First-principles data

formula	space group	method	E_form [eV atom⁻¹]
hexagonal Fe3YSi2	P6/mmm, hexagonal	DFT-r2SCAN	-0.46